compound	space group	method	result
KTaN₂	I-42d, no. 122	r2SCAN	conduction-band effective mass parallel to the ab plane 0.67 m_0; electron mass parallel to the c-axis 2.1 m_0
AuAlTe₂	Cc, no. 9	r²SCAN+rVV10	me* at 2° from the ab-plane normal 0.22 m_0; effective electron mass in the b direction 0.92 m_0; effective mass mn* for electrons 2° away from the a axis 0.96 m_0
Tl2SeI2Br4	I4/m	r²SCAN+rVV10	conduction-band effective mass parallel to the ab plane 0.68 m_0; electron mass parallel to the c-axis 0.33 m_0
KNa₂O(OH)	I4mm, no. 107	r2SCAN	conduction-band effective mass parallel to the ab plane 0.43 m_0; electron mass parallel to the c-axis 0.39 m_0
alpha-ADN ((NH₄)(N₃O₄))	-	r²SCAN+rVV10	effective electron mass in the b direction 4.4 m_0; me* at 14° from the ab-plane normal 5.7 m_0; effective mass mn* for electrons 14° away from the a axis 6.7 m_0
InWO4	P21/c	r²SCAN+U	me* (4° from [001]) 0.87 m_0; effective electron mass in the b direction 1.6 m_0; electron effective mass m* along a direction tilted 4° from the reciprocal axis a* 4.2 m_0
K₂SiH₅F	I4mm, no. 107	r2SCAN	conduction-band effective mass parallel to the ab plane 0.58 m_0; electron mass parallel to the c-axis 0.60 m_0
AlSiTe	R-3m, no. 166	r²SCAN+rVV10	conduction-band effective mass parallel to the ab plane 0.66 m_0; electron mass parallel to the c-axis 0.78 m_0